First-principles data

rhombohedral VTcF6 (#148); r²SCAN+U; largest atomic moment: 2.10 μB; magnetisation: 0.00 T; lead of parallel spins over the best other order: -108 meV per magnetic atom
monoclinic CaMnF5 (#15); DFT (PBE); largest atomic moment: 3.10 μB; magnetisation: 0.00 T; lead of parallel spins over the best other order: -9 meV per magnetic atom
tetragonal RbMnI3 (#140); r2SCAN meta-GGA; largest atomic moment: 4.51 μB; magnetisation: 0.00 T; lead of parallel spins over the best other order: -43.2 meV per magnetic atom
monoclinic Co3Al3Cr2O12 (#4); r²SCAN+U (remark: the magnetic order is undecided); largest atomic moment: 2.52 μB; magnetisation: 0.00 T; lead of parallel spins over the best other order: -58 meV per magnetic atom